Q: What does BEEF-vdW give for Al2NiMo [Fm-3m]?
A: The bulk modulus is 155 GPa.

Task: estimate the PET-OMat-S (machine-learned potential) result for Sn4PbS5 [R-3m].
Answer: bulk modulus 54 GPa

Q: What does GGA-PBEsol give for BiCdNa [F-43m]?
A: The bulk modulus is 32 GPa.

Q: What does GGA-PBEsol give for RhRuMgSi [F-43m]?
A: The bulk modulus is 208 GPa.

Task: estimate the PET-MAD-S 1.6 (machine-learned potential) result for Cu2Sn2AsBiSb2 [C2].
Answer: bulk modulus 50 GPa

Q: What does HSE give for ScY2MgN [P4/mmm]?
A: The bulk modulus is 83 GPa.

Task: estimate the r²SCAN+rVV10 result for PtHf2Se4Te2 [P3m1].
Answer: bulk modulus 35 GPa

Q: What does SevenNet-l3i5 (machine-learned potential) give for SnSc4O8 [C2/m]?
A: The bulk modulus is 107 GPa.

Task: estimate the r²SCAN result for CrMg2SO8 [Amm2].
Answer: bulk modulus 72 GPa

Task: estimate the HSE result for RuRh2Al3 [P4/mmm].
Answer: bulk modulus 220 GPa

Q: What does GGA-PBEsol give for NiPtIr2 [I-4m2]?
A: The bulk modulus is 326 GPa.

Task: estimate the GGA-PBEsol result for ZnHg2Be3Se6 [P3m1].
Answer: bulk modulus 62 GPa

Task: estimate the GGA-PBEsol result for RbIBr [C2/m].
Answer: bulk modulus 9 GPa

Q: What does GGA-PBEsol give for SnPt6Ta [P4/mmm]?
A: The bulk modulus is 246 GPa.

Task: estimate the BEEF-vdW result for AuGaTe2 [I-42d].
Answer: bulk modulus 42 GPa

Q: What does PET-OMat-S (machine-learned potential) give for InGa4As5 [R3m]?
A: The bulk modulus is 56 GPa.

Task: estimate the PET-MAD-S 1.6+D3(BJ) (machine-learned potential) result for ordered In0.875Al0.125Sb [R3m].
Answer: bulk modulus 46 GPa

Task: estimate the PET-OMAD-S (machine-learned potential) result for In3AgLa2 [P3m1].
Answer: bulk modulus 56 GPa

Q: What does PET-OMat-S (machine-learned potential) give for Mn4Ni3Co [Im-3m]?
A: The bulk modulus is 164 GPa.

Task: estimate the GGA-PBEsol result for Ta2NbAsP2 [Cc].
Answer: bulk modulus 204 GPa

Q: What does MACE-MPA-0 (machine-learned potential) give for RuCrZrMo [P4mm]?
A: The bulk modulus is 199 GPa.

Q: What does MACE-MPA-0 (machine-learned potential) give for SnPdNi2 [Cmcm]?
A: The bulk modulus is 149 GPa.

Q: What does GGA-PBEsol give for Mn5Ge [Cmmm] (remark: doubtful)?
A: The bulk modulus is 210 GPa.

Task: estimate the PET-MAD-S 1.6 (machine-learned potential) result for CuRu2Nb [Fm-3m].
Answer: bulk modulus 204 GPa

Q: What does GGA-PBEsol give for GaTi4C2Se [P-6m2]?
A: The bulk modulus is 159 GPa.

Task: estimate the GGA-PBEsol result for In2Ga4PSb5 [P3m1].
Answer: bulk modulus 51 GPa

Task: estimate the MACE-MPA-0+D3(BJ) (machine-learned potential) result for ordered Sr2BO3Br0.5Cl0.5 [P3m1].
Answer: bulk modulus 61 GPa

Task: estimate the GGA-PBEsol result for CuTeF6 [Fm-3m].
Answer: bulk modulus 76 GPa

Task: estimate the GGA-PBEsol result for AlScCu2O4 [R-3m] (1 + 1 superlattice).
Answer: bulk modulus 160 GPa

Q: What does PET-MAD-S 1.6 (machine-learned potential) give for Al2ZnAgCa [Imm2]?
A: The bulk modulus is 63 GPa.

Task: estimate the GGA-PBEsol result for InZn2Pt [I-4m2].
Answer: bulk modulus 132 GPa

Q: What does GGA-PBEsol give for NaLiBr2 [P4/mmm]?
A: The bulk modulus is 25 GPa.